cubic ScAu₂Zn (space group Fm3̄m) by DFT-PBEsol => average DOS within approximately ±0.4 eV of the Fermi level 0.478 states/eV per atom
orthorhombic Ta₈Pt (space group Fmmm), (001) surface, t_film = 13.6 Å by DFT-r2SCAN => mean nearest-neighbour (NN) spacing 2.768 Å, separation of the film's two opposite outermost atomic planes 11.36 Å, minimum atomic pair distance r_min 2.748 Å
rhombohedral BeZn₃SeS₃ (space group R3m) by PET-MAD-S 1.6 (machine-learned potential) => G_Hill 40.27 GPa, modulus of elasticity (Hill average) 102.5 GPa, largest normal-mode wavenumber at the simulation cell's Brillouin-zone center 498.4 cm⁻¹, excess enthalpy over a mechanical mixture of P4̄3m BeZn₃Se₄ and P4̄3m BeZn₃S₄ 9.193 meV atom⁻¹, Voigt-Reuss-Hill Poisson ratio ν_VRH 0.273, longitudinal sound velocity vl (polycrystalline) 5.558 km/s
zinc blende cadmium(II) selenide (space group F4̄3m) by DFT-PBEsol => hole effective mass (harmonic mean over directions) 0.133 m0; vs expt.: CdSe (P63mc): hole mass = 0.6 m_e
Ba2Ti2PN3 (space group Imma) by DFT-PBEsol => volume 17.6 A^3/atom
Ca8Sb5Te (space group I-4), Sn substituting for Sb (site 1 of 2), 1 in 10 by BEEF-vdW (remark: doubtful: the average over energy may be far from the value at the Fermi level itself, and can even change the other way) => average DOS within approximately ±0.4 eV of the Fermi level 0.385 states/eV per atom
hexagonal lanthanum indium oxide (space group P6₃/mmc), Ba-on-La substitution, site fraction 1/6 by optB88-vdW => total magnetic moment per cell 0.947 Bohr magnetons, largest on-site spin moment 0.060 Bohr magnetons
cubic Rh₃Ni (space group Pm3̄m), (111) surface, t_film = 4.3 Å by DFT-HSE06 => computed E_gap 0.00 eV
orthorhombic Ti₄CoNi₃ (space group Amm2) by SevenNet-0 (machine-learned potential) => volume 13.6 A^3/atom
YLuCl3F3 (space group Fmm2) by DFT-PBEsol => E_f -3.15 eV atom⁻¹
rhombohedral SrGa₂B₂O₇ (space group R32), Ge-on-B substitution, site fraction 1/8 by DFT-PBEsol => energy of substitution 3.66 eV
orthorhombic Cs₂SnBr₂Cl₂I₂ (space group Fmmm) by M06-SX (remark: doubtful) => hole effective mass (harmonic mean over directions) 1.014 m0
rhombohedral Cd₃Hg₂S₂Te₃ (space group R3m) by HISS => computed minimum direct energy gap 0.279 eV
InAl4PSb4 (space group I-4), (100) surface, 19.2 Å film by WC => valence band maximum below the vacuum level 4.89 eV
Ag2CdGeTe4 (space group Fmm2) by DFT-r2SCAN => volume 32.1 A^3/atom
rhombohedral SrAg₂Zn (space group R3m), (112̄0) surface, t_film = 4.5 Å by DFT-PBEsol => surface formation energy 0.78 J m⁻²
orthorhombic Ga₂BiSbO₈ (space group Cmmm) by DFT-PBEsol => volume 11.3 A^3/atom
RhPt (space group R-3m), (10-11) surface, 9.4 Å film by rMS-RPBEl (remark: doubtful: it includes the strain energy of another functional's geometry) => surface formation energy 2.17 J m⁻²
tetragonal Mg₂Ni₄C (space group I4₁/amd) by BLYP => average DOS within approximately ±0.4 eV of the Fermi level 0.525 states/eV per atom
trigonal InAl₂PSb₂ (space group P3m1) by DFT (LDA) => wavenumber of the lowest-lying optical phonon at the Brillouin zone centre (negative if imaginary) 37.58 cm⁻¹
orthorhombic Ag₂PO₄ (space group Fddd), (001) surface, t_film = 8.9 Å by DFT-PBEsol => average DOS within approximately ±0.2 eV of the Fermi level 0.439 states/eV per atom
orthorhombic CdHgZnS₃ (space group Pmm2), neutral Zn-on-S antisite defect (next to 1 Cd, 2 Hg and 1 Zn), supercell of 24 atoms by DFT-r2SCAN => average outward displacement of the defect's nearest neighbors 0.012 Å, maximum atomic displacement in the host lattice 0.576 Å
cubic PtIn (space group Pm3̄m) by DFT-r2SCAN => computed E_gap 0.00 eV
trigonal Li₂PdI₆ (space group P3̄1m) by rev-vdW-DF2 => volume 33.2 A^3/atom